Crystal  Case  Functional  Shortest bond from adsorbate Al to surface O [Å]  Largest change in Al-C bond length on adsorption [Å]
AlMe3 adsorbed on α-cristobalite SiO2(101) with 4.9 Si-H per nm²  coverage 0.61 per nm², intact  r2SCAN+rVV10  2.20  0.020